LAK on r²SCAN geometries run on am-InGaZnO4, O atom (bonded to 1 Ga and 3 Zn; to 1 Ga and 2 Zn without the defect; 3.69 Å from the defect) at an O vacancy (charge +2; the missing O was bonded to 1 Ga and 2 Zn; nearest metals Zn at 2.6 Å, Zn at 2.8 Å, Zn at 2.9 Å, Ga at 2.9 Å and Ga at 3.5 Å) (remark: such values missed their lab check; a learned potential made the glass) finished: ¹⁷O C_Q = 3.17 MHz